Computed values

CaAl4S7 (space group Pmn21, orthorhombic), Li at the Ca position by r2SCAN with HSE06 band edges → unpaired electrons (charge +1) 0.00, unpaired electrons (charge 0) 1, unpaired electrons (charge -1) 0.00
Ca3BN3 (space group P4/mmm, tetragonal), Si at the B position by r2SCAN with HSE06 band edges → unpaired electrons (charge -1) 0.00, unpaired electrons (charge -2) 1
FrSc(SeO4)2 (space group P-3, trigonal), Cl at the O position, crystallographic site 2d, x/a = 1/3, y/b = 2/3, z/c = 0.13 by r2SCAN with HSE06 band edges → unpaired electrons (charge +1) 0.00, unpaired electrons (charge 0) 1, unpaired electrons (charge -1) 0.00
ordered Cd0.75Zn0.25O (space group Pmn21, orthorhombic), Li at the Cd position, at (0.25, 0.33, 0.5) on the 4b Wyckoff position by r2SCAN with HSE06 band edges → unpaired electrons (charge +1) 0.00, unpaired electrons (charge 0) 1, unpaired electrons (charge -1) 0.00